DFT results

When the reaction O-H* + Hf(NMe2)4 → O-Hf(NMe2)3* + HNMe2 (Hf(NMe2)4 = tetrakis(dimethylamido)hafnium) at a full inhibitor layer of butyl(dimethylamino)dimethylsilane (bound by SiMe2(nBu)(NMe2) + H* → SiC6H15* + C2H7N; 2.5 per nm²) on a-HfO2 (6.7 OH/nm²) (in-plane cell area 1.19 nm², pressure of the gas 10 Pa) is calculated with transition-state theory on optB88-vdW//r2SCAN+rVV10 (remark: not checked against measurements; a surface atom is drawn up, over an unknown barrier; an unconfirmed saddle; one patch of a glass that a learned potential made; with estimated vibrations), the log10 of the rate constant from the adsorbed state in s⁻¹ at 250 °C is -17.1.
When the reaction O-H* + Ru(EtCp)2 → O-Ru(EtCp)* + EtCpH (Ru(EtCp)2 = bis(ethylcyclopentadienyl)ruthenium) at a full inhibitor layer of phenylphosphonic acid (bound by PhPO3H2 + OH* → PC6H6O3* + H2O; 3.4 per nm²) on amorphous SiO2 with 4.1 OH per nm² (1.45 nm² cell, gas at 10 Pa) is calculated with transition-state theory on rev-vdW-DF2//r2SCAN+rVV10 (remark: not checked against measurements; a structure isn't fully relaxed; from a constrained structure, not a true saddle; one patch of a glass that a learned potential made; the slab has a lower form; with estimated vibrations), the log10 of the rate constant from the adsorbed state in s⁻¹ at 250 °C is -86.9.